According to PET-OMat-S (machine-learned potential), Y₂InN₃ in P3̄m1, no. 164 has an elastic constant C44 of 73.91 GPa, a Poisson's ratio νH in the Hill approximation of 0.264, a longitudinal acoustic velocity (polycrystalline average) of 6.364 km s⁻¹, a speed of sound (shear waves, polycrystal) of 3.605 km s⁻¹ and a Debye temperature (elastic) of 493.6 K.